DFT results

With r2SCAN, we obtain for a Ga atom (neighbours O at 1.85 and 1.89 Å; H at 1.55 Å; nearest metal Zn at 2.69 Å; 1.55 Å from the defect) at an O vacancy holding one H (charge 0; as H on metal; the missing O was bonded to 1 In, 1 Ga and 1 Zn; nearest metals Ga at 1.6 Å, In at 1.8 Å, Ga at 2.6 Å, Ga at 3.5 Å and Ga at 3.6 Å) in InGaZnO4 in the amorphous phase (remark: not checked against measurements; a learned potential made the glass; the structure isn't a minimum in HSE06; this method's Ga and In couplings were 30 to 70% too small in two measured radicals; the isotropic part lacks core polarization; this form is never the stable one in HSE06) a ⁶⁹Ga isotropic HFC constant of -5.0 MHz, a smallest-magnitude principal value of the ⁶⁹Ga hyperfine tensor of -84.0 MHz, an intermediate-magnitude principal component of the gallium-69 hyperfine interaction of -91.0 MHz and a principal ⁶⁹Ga hyperfine coupling constant of largest magnitude of 160 MHz.